Simulation summary

crystal & space group & case & theory & result & measured \\
\hline
InGaP2 & P3m1 & - & r2SCAN & cell parameter a 4.000 Å; c 6.621 Å; density ρ 4.461 g/cc; mean nearest-neighbour distance 2.413 Å; shortest Ga–neighbor distance in the first coordination shell 2.362 Å; longest center-to-vertex distance in the Ga coordination polyhedron 2.426 Å & - \\
ordered Mg₀.₄Zn₀.₆O & I4/mmm, #139 & - & r2SCAN & cell parameter a 3.003 Å; c 21.20 Å; density ρ 5.639 g/cc; mean nearest-neighbour distance 2.115 Å & - \\
Mg₆In₂N & Fm3̄m, #225 & - & r2SCAN & cell parameter a 8.818 Å; density ρ 3.772 g/cc; mean nearest-neighbour distance 2.366 Å & - \\
IrSb & P63/mmc & +3.6% uniaxial strain along [1-100] & PBEsol & cell parameter a 4.104 Å; c 5.502 Å; density ρ 13.39 g/cc; mean nearest-neighbour distance 2.706 Å; shortest Ir–neighbor distance in the first coordination shell 2.706 Å; longest center-to-vertex distance in the Ir coordination polyhedron 2.751 Å & unstrained IrSb (NiAs type, P63/mmc): a = 3.978, c = 5.521 Å (298 K) \\